DFT results

1. CsAgAu$_{2}$Se$_{2}$ (cesium silver gold selenide) (space group C2/m, #12): DFT (r2SCAN) computed band gap 1.86 eV
2. PbSi$_{4}$C$_{4}$Sn (space group P3m1, #156), on the lattice of GeSi4C4Sn: r2SCAN-L DOS within ~0.2 eV of E$_{F}$ 0.341 states/eV per atom
3. La-Zn-Ga compound LaZnGa$_{3}$ (space group I4mm, #107): DFT-PBEsol lattice constant a 4.321 Å, c 10.35 Å, ρ$_{calc}$ 7.106 g cm⁻³, average nearest-neighbor distance ⟨d$_{NN}$⟩ 2.632 Å
4. RbHgF (rubidium mercury fluoride) (space group P4/nmm, #129): PET-MAD-S 1.6 (machine-learned potential) elastic modulus C$_{44}$ 4.31 GPa, Voigt-Reuss-Hill Poisson ratio ν$_{VRH}$ 0.332, longitudinal acoustic velocity (polycrystalline average) 2.199 km s⁻¹, polycrystalline shear wave velocity 1.102 km s⁻¹, θ$_{D}$ from the mean sound velocity 123.7 K
5. SnSi7 (space group R3): PET-OMAD-S (machine-learned potential) (remark: without LO-TO splitting) maximum zone-center phonon frequency (no LO-TO splitting) 465 cm-1
6. InBNP (space group R3m, #160), at 5 GPa: DFT-PBEsol mean atomic volume 13.3 Å³ per atom
7. SnHg$_{3}$ZnTe$_{5}$ (tin mercury zinc telluride) (space group R3m, #160): DFT-PBEsol (remark: doubtful: the gap is so narrow that the bands may be crossed or inverted) computed E$_{g}$^dir 0.122 eV
8. HgZn$_{4}$S$_{4}$Te (space group R3m, #160): DFT (r2SCAN) formation energy per atom -0.70 eV per atom